## BaMgF₄(010) (Cmc2₁) with an Ag(110) (Fm3̄m) overlayer
r²SCAN+rVV10 results
shortest interatomic distance across the interface: 2.42 Å
interfacial dipole energy: 0.865 eV

## NdGaO₃(100) (Pnma) with a GeSe(001) (Pnma) overlayer
r²SCAN+rVV10 results
ideal work of separation (W_sep): 0.737 J m⁻²
shortest interatomic distance across the interface: 1.87 Å
interfacial dipole energy: -0.116 eV

## 4H-SiC–amorphous Al₀.₆Hf₀.₄O₁.₀₃N₀.₄₄ interface
r²SCAN with hybrid band edges results
remark: a learned potential made the glass
valence band discontinuity (barrier for holes): 1.25 eV

## SrMg₂N₂(0001) (P3̄m1) with a MoO₃(100) (Pnma) overlayer
r²SCAN+rVV10 results
ideal work of separation (W_sep): 1.24 J m⁻²
shortest interatomic distance across the interface: 2.00 Å
interfacial dipole energy: 3.55 eV

## NbN(101̄0) (P6̄m2)/KH(100) (Fm3̄m) interface
r²SCAN+rVV10 with HSE06 band edges results
remark: this method failed a lab check: a barrier's change between two metals on one substrate
electron barrier height: 3.86 eV
hole barrier height: 0.648 eV

## FeSi(110) (P2₁3) with a GaSb(110) (F4̄3m) overlayer, fit 3
r²SCAN+rVV10 results
ideal work of separation (W_sep): 1.80 J m⁻²
shortest interatomic distance across the interface: 2.37 Å
interfacial dipole energy: -1.01 eV

## MoS₂(0001) (P6₃/mmc) with a La(111) (Fm3̄m) overlayer
r²SCAN+rVV10 results
remark: this method failed a lab check: work of separation
ideal work of separation (W_sep): 1.43 J m⁻²

## Y/Ge(110) interface
DFT (r2SCAN) results
specific interface energy γ_i: -2.59 J m⁻²

## BeO₂H₂(001) (P2₁2₁2₁) with a Pt(100) (Fm3̄m) overlayer
r²SCAN+rVV10 results
shortest interatomic distance across the interface: 2.16 Å
interfacial dipole energy: 1.43 eV

## P63/mmc MoS2(0001) on C2/m AlWO4(20-1)
r²SCAN+rVV10 with HSE06 band edges results
valence band offset ΔE_v (positive if lower in AlWO₄): 1.68 eV
conduction band offset ΔE_c (positive if lower in AlWO₄): 0.792 eV

## KHgF₃(110) (Pm3̄m) with a Ba₂PbO₄(001) (I4/mmm) overlayer
r²SCAN+rVV10 results
ideal work of separation (W_sep): 1.12 J m⁻²
shortest interatomic distance across the interface: 2.04 Å
interfacial dipole energy: -2.04 eV

## In₆WO₁₂(112̄0) (R3̄) with a NbN(101̄0) (P6̄m2) overlayer
r²SCAN+rVV10 results
shortest interatomic distance across the interface: 1.91 Å
interfacial dipole energy: 1.66 eV

## Ba₂SnO₄(001) (I4/mmm) with an Al(100) (Fm3̄m) overlayer, fit 2
r²SCAN+rVV10 results
shortest interatomic distance across the interface: 1.88 Å
interfacial dipole energy: 4.04 eV

## Co₃InSn₂ in P6/mmm
DFT (r2SCAN) results
compression modulus: 110 GPa

## NdB₆(111) (Pm3̄m)/Ag₂SeO₄(001) (Fddd) interface
r²SCAN+rVV10 with HSE06 band edges results
remark: this method failed a lab check: a barrier's change between two metals on one substrate; 4f levels left out
electron barrier height: 0.119 eV
hole barrier height: 1.92 eV

## Pnma SrGd2O4(100) on P63/mmc MoSe2(0001)
r²SCAN+rVV10 with HSE06 band edges results
remark: 4f levels left out
valence band offset ΔE_v (positive if lower in MoSe₂): 0.127 eV
conduction band offset ΔE_c (positive if lower in MoSe₂): 3.81 eV

## Ba/amorphous Al₂O₃ stack
DFT (r2SCAN) results
remark: a learned potential made the glass; this method failed a lab check: effective work function on HfO₂
effective metal work function: 3.35 eV

## R-3m Bi3Se4(0001) on Pnma GeSe(001)
r²SCAN+rVV10 with HSE06 band edges results
remark: this method failed a lab check: a barrier's change between two metals on one substrate
electron barrier height: 0.911 eV
hole barrier height: 0.421 eV

## HoTe(100) (Fm3̄m)/KCl(100) (Fm3̄m) interface, fit 2
r²SCAN+rVV10 with HSE06 band edges results
remark: this method failed a lab check: a barrier's change between two metals on one substrate; 4f levels left out
electron barrier height: 1.60 eV
hole barrier height: 4.99 eV

## amorphous GeSiO4 on GaN
dielectric-dependent PBE0 results
remark: a learned potential made the glass
theoretical insulator band gap: 8.22 eV

## Re₃Y/amorphous Al₂O₃ stack
DFT (r2SCAN) results
remark: a learned potential made the glass
workfunction of the detached gate metal: 2.83 eV
ideal work of separation with unrelaxed surfaces: 2.80 J m⁻²

## Ag₄Cd₃Sn in Pmma
DFT (r2SCAN) results
compression modulus: 77 GPa

## I4/mmm Bi2O2Te(103) on R3m InGaZnO4(11-20)
r²SCAN+rVV10 results
ideal work of separation (W_sep): 0.939 J m⁻²
shortest interatomic distance across the interface: 1.94 Å
interfacial dipole energy: -0.453 eV

## P6222 NbGe2(0001) on I-42m Cu2ZnSiTe4(001)
r²SCAN+rVV10 results
shortest interatomic distance across the interface: 2.30 Å
interfacial dipole energy: -0.127 eV